We ran r²SCAN on LaMgGa2 in Pnma and found that its mean interband ε″ (800–2500 nm) is 25.
When HfTiRu in Imma is calculated with r²SCAN, the mean interband ε″ (800–2500 nm) is 51.